According to r2SCAN+rVV10, the reaction CH4(g) → CH3* + H* (dissociative adsorption; CH3 goes to the In rest atom and H to the In adatom) at an adatom and the nearest rest atom (bare In and bare In) on clean InN(0001)-2×2 with In adatoms (1.30 nm² cell) has a d(C–In) at the TS (bond formed) of 2.34 Å, a d(H–In) at the TS (bond formed) of 2.31 Å, a transition-state interatomic distance of the C–H bond broken in the reaction of 1.62 Å and a lower bound on the TS imaginary frequency of 1277 cm⁻¹.